According to r2SCAN+rVV10 with HSE06 band edges, I incorporated on the Se sublattice (I_Se) in triclinic Bi4(P2Se6)3 (space group P-1) (site 2i at 0.39 0.83 0.93, in the growth that favours it most) (remark: further charges may be stable) has a midgap formation energy of 1.27 eV.
At the r2SCAN+rVV10 with HSE06 band edges level, N incorporated on the O sublattice (N_O) in anti-CdCl2-type Cs2O (space group R-3m) shows a trap level Et − Ev (2+/0) of 1.25 eV and a trap depth Ec − Et (2+/0) of 1.02 eV.
At the HSE06 hybrid DFT level, a Sn–Zn defect pair (Sn_Si–Zn_Si) in Si shows a total magnetisation (charge state 0) of 0 μB, a total magnetisation (charge state -1) of 1 μB and a total magnetisation (charge state -2) of 0 μB.
According to HSE06 hybrid DFT, a Mg–vacancy defect pair (Mg_Si–V_Si) in 4H-SiC (remark: Mg_Si–v_Si(-4) may not be converged; Mg_Si–v_Si can rearrange into a lower defect; v_Si(-4) may not be converged; v_Si can rearrange into a lower defect) has an E_bind for n-type limit, EF = Ec (> 0 is attractive) of -2.09 eV.